At the TASK on r²SCAN geometries level, Br-doped wurtzite CdS (P6₃mc) with 6.25% of the S sites replaced by Br (1.2×10²¹ cm⁻³) (periodic dopant array, charge state q = 0, cell fixed to the undoped r2SCAN+rVV10 lattice, no SOC) (remark: the same calculation in HSE06 missed its lab check) shows an E<sub>F</sub> − E<sub>VBM</sub> of 3.835 eV, a blue shift of the absorption edge of 1.159 eV, an electron Drude effective mass of 0.533 m₀ and a Drude plasma frequency of 1.80 eV.

At the r²SCAN level, β-Ga2O3 (C2/m) with Re on 4.17% of the Ga sites (1.6×10²¹ cm⁻³) (periodic array of neutral dopants, site beside 6 O, at the undoped r2SCAN lattice, site symmetry m, no spin-orbit coupling) (remark: the same calculation in HSE06 missed its lab check; dopant states pin the Fermi level, so the carrier count is an estimate) shows an E<sub>F</sub> − E<sub>VBM</sub> of 3.683 eV and a blue shift of the absorption edge of 0.715 eV.

At the r²SCAN level, InN:Ge (P6_3mc, N_Ge = 8.9×10²⁰ cm⁻³, substitutional on 2.78% of the In sublattice) (periodic dopants in charge state q = 0, undoped lattice parameters from r2SCAN, w/o SOC) (remark: the same calculation in HSE06 missed its lab check) shows an E<sub>F</sub> − E<sub>VBM</sub> of 1.609 eV, a blue shift of the absorption edge of 1.700 eV, an electron Drude effective mass of 0.426 m₀ and a Drude plasma frequency of 1.70 eV.

At the LAK on r²SCAN geometries level, P-doped In<sub>2</sub>O<sub>3</sub> (Ia-3, 9.5×10²⁰ cm⁻³, 3.12% of In sites substituted) (neutral dopant in a periodic supercell, site coordinated by 6 O, undoped r2SCAN lattice parameters, site symmetry 2, without SOC) (remark: the same calculation in HSE06 missed its lab check) shows an E<sub>F</sub> − E<sub>VBM</sub> of 3.466 eV, a blue shift of the absorption edge of 1.579 eV, an electron Drude effective mass of 0.472 m₀ and a Drude plasma frequency of 2.36 eV.

At the r²SCAN level, cubic BN (F-43m) doped with Se on 1.56% of the N sites (1.3×10²¹ cm⁻³) (periodic dopants in charge state q = 0, undoped lattice parameters from r2SCAN, w/o SOC) (remark: the same calculation in HSE06 missed its lab check) shows an E<sub>F</sub> − E<sub>VBM</sub> of 5.230 eV, an electron Drude effective mass of 0.423 m₀ and a Drude plasma frequency of 2.08 eV.

According to LAK on r²SCAN geometries, CdTe (space group F-43m) doped with 9.0×10²⁰ cm⁻³ I occupying 6.25% of the Te sublattice (periodic dopant array, charge state q = 0, cell fixed to the undoped r2SCAN+rVV10 lattice, no SOC) (remark: the same calculation in HSE06 missed its lab check; the sampled k-points may miss some valleys) has an E<sub>F</sub> − E<sub>VBM</sub> of 2.504 eV, a blue shift of the absorption edge of 1.204 eV, an electron Drude effective mass of 0.369 m₀ and a Drude plasma frequency of 1.84 eV.

According to r²SCAN, cubic SrTiO<sub>3</sub> (Pm-3m) doped with Ce on 6.25% of the Sr sites (1.0×10²¹ cm⁻³) (periodic dopants in charge state q = 0, undoped lattice parameters from r2SCAN, w/o SOC) (remark: the same calculation in HSE06 missed its lab check; forms that distort the whole host were lower) has an E<sub>F</sub> − E<sub>VBM</sub> of 2.556 eV, an electron Drude effective mass of 0.752 m₀ and a Drude plasma frequency of 1.39 eV.

At the LAK on r²SCAN geometries level, ZnSe (space group F-43m) doped with 6.9×10²⁰ cm⁻³ Br occupying 3.12% of the Se sublattice (periodic dopants in charge state q = 0, undoped lattice parameters from r2SCAN, w/o SOC) (remark: the same calculation in HSE06 missed its lab check; the sampled k-points may miss some valleys) shows an E<sub>F</sub> − E<sub>VBM</sub> of 3.368 eV, a blue shift of the absorption edge of 1.169 eV, an electron Drude effective mass of 0.407 m₀ and a Drude plasma frequency of 1.53 eV.

At the LAK on r²SCAN geometries level, rutile-phase GeO<sub>2</sub> (space group P42/mnm) with 6.25% of the Ge atoms replaced by Sb (2.2×10²¹ cm⁻³) (periodic dopants in charge state q = 0, undoped lattice parameters from r2SCAN, w/o SOC) (remark: the same calculation in HSE06 missed its lab check) shows an E<sub>F</sub> − E<sub>VBM</sub> of 4.280 eV, a blue shift of the absorption edge of 1.715 eV, an electron Drude effective mass of 0.559 m₀ and a Drude plasma frequency of 2.35 eV.

According to HSE06 on r²SCAN geometries, BAs (space group F-43m) doped with 5.7×10²⁰ cm⁻³ Ge occupying 1.56% of the B sublattice (periodic dopants in charge state q = 0, undoped lattice parameters from r2SCAN, w/o SOC) (remark: this method missed its lab check) has an E<sub>F</sub> − E<sub>VBM</sub> of 1.935 eV, an electron Drude effective mass of 0.327 m₀ and a Drude plasma frequency of 1.55 eV.

According to r²SCAN, ZnSe (space group F-43m) doped with 3.4×10²⁰ cm⁻³ Al occupying 1.56% of the Zn sublattice (periodic dopants in charge state q = 0, undoped lattice parameters from r2SCAN, w/o SOC) (remark: the same calculation in HSE06 missed its lab check) has an E<sub>F</sub> − E<sub>VBM</sub> of 2.709 eV, a blue shift of the absorption edge of 0.935 eV, an electron Drude effective mass of 0.301 m₀ and a Drude plasma frequency of 1.25 eV.

At the r²SCAN level, BAs (space group F-43m) doped with 5.7×10²⁰ cm⁻³ Se occupying 1.56% of the As sublattice (periodic dopants in charge state q = 0, undoped lattice parameters from r2SCAN, w/o SOC) (remark: the same calculation in HSE06 missed its lab check) shows an E<sub>F</sub> − E<sub>VBM</sub> of 1.517 eV, an electron Drude effective mass of 0.345 m₀ and a Drude plasma frequency of 1.51 eV.

According to HSE06 on r²SCAN geometries, AlP (space group F-43m) doped with 3.8×10²⁰ cm⁻³ Sn occupying 1.56% of the Al sublattice (periodic dopants in charge state q = 0, undoped lattice parameters from r2SCAN, w/o SOC) (remark: this method missed its lab check) has an E<sub>F</sub> − E<sub>VBM</sub> of 2.491 eV, an electron Drude effective mass of 0.377 m₀ and a Drude plasma frequency of 1.18 eV.

At the LAK on r²SCAN geometries level, CdS:Ga (wurtzite, P6₃mc) with Ga replacing 1.39% of the Cd atoms (2.8×10²⁰ cm⁻³) (periodic dopant array, charge state q = 0, cell fixed to the undoped r2SCAN+rVV10 lattice, no SOC) (remark: the same calculation in HSE06 missed its lab check) shows an E<sub>F</sub> − E<sub>VBM</sub> of 2.595 eV, a blue shift of the absorption edge of 0.678 eV, an electron Drude effective mass of 0.319 m₀ and a Drude plasma frequency of 1.09 eV.